| Crystal | Symmetry | Case | Theory | Theoretical band-gap energy [eV] | observed |
|---|---|---|---|---|---|
| monoclinic Sn₂Ge₂Se₃Te | Pm | - | rVV10 | 0.5 | - |
| monoclinic ordered PtAs₀.₅P₁.₅ | P2₁ | - | r2SCAN0 | 2.1 | - |
| Cs2FeGeTe4 | I-42m | - | HSE06 | 1.4 | - |
| cubic TiO₂ | Fm3̄m | - | PBEsol | 1.1 | TiO2 (phase not stated): band gap = 3.2 eV (pure) |
| monoclinic AgBSe₂ | Cc | at 4 GPa | N12-SX | 1.9 | - |
| TiNb2N | P4/nmm | - | HSE06 | 0.0 | - |
| triclinic CsVOBr₃Cl | P1 | on the lattice of RbVOBr3Cl | HSE06 | 2.1 | - |
| tetragonal intermetallic ZrMo | P4/nmm | - | HSE03 | 0.0 | - |
| Ta6Te3S | Amm2 | - | MGGAC | 0.0 | - |
| trigonal TaSnSSe₃ | P3m1 | - | r2SCAN+D3(BJ)-ATM | 0.0 | - |
| orthorhombic Ti₃NiN (titanium nickel nitride) | Cmcm | - | HSE06 | 0.0 | - |
| orthorhombic ScTaB₄ (scandium tantalum boride) | Immm | - | HISS | 0.0 | - |
| Ir2RhP3I5Cl | Cm | - | HSE06+D3(BJ) | 0.8 | - |
| trigonal Cs₂Y₂S₃Te | P3m1 | - | rev-vdW-DF2 | 0.9 | - |
| rhombohedral BeZn₄S₄Se | R3m | - | r2SCAN+D4 | 2.5 | - |
| AgCuCdGeS4 | I-4 | - | HSE06 | 1.5 | - |
| InGa3AlSb5 | Imm2 | - | r2SCAN+D4 | 0.5 | - |
| Hg3Mg2Zn2Se7 | P1 | - | PBEsol | 0.5 | - |
| tetragonal LiLa₂CuO₂Se₂ | P4̄m2 | - | PBEsol | 1.9 | - |
| CsAgSe | P63/mmc | - | r2SCAN+D3(BJ) | 0.7 | - |
| MgAg2SiSe4 | I-4 | on the lattice of MgAg2SiS4 | HISS | 3.2 | - |
| YAg | Cmcm | - | PBEsol | 0.0 | YAg (B2 (CsCl type), Pm-3m): band gap = 0 eV (a metal, no gap) |
| tetragonal Li₂BaTiO₄ (lithium barium titanium oxide) | I4̄2m | - | DD-RSH-CAM | 7.7 | - |
| orthorhombic intermetallic NbW₃ | Immm | - | HISS | 0.0 | - |
| BeTe | P42/mnm | - | RS-DDH | 2.8 | BeTe (F-43m): band gap = 2.8 eV (indirect) |
| rhombohedral Sc₂SnS (scandium tin sulfide) | R3̄m | - | MS-B86bl | 0.0 | - |
| monoclinic Cs₂RbTlPd₂S₄ | Cm | +2.25% shear strain between [001] and [010] | HSE06 | 2.2 | - |
| orthorhombic FrCsPtH₂ (francium cesium platinum hydride) | Cmcm | - | HLE17 | 2.3 | - |
| orthorhombic Ti₃InN (titanium indium nitride) | Pmmm | - | r2SCAN | 0.0 | - |
| tetragonal CsLiGa₂S₄ (cesium lithium gallium sulfide) | I4̄ | - | HSE06 | 3.2 | - |
| KNaNb2O6 | R3m | - | AM05 | 2.3 | - |
| monoclinic Cd₃Zn₂Se₃STe | Cm | +2% uniaxial strain along [010], other dimensions held | rev-vdW-DF2 | 0.3 | - |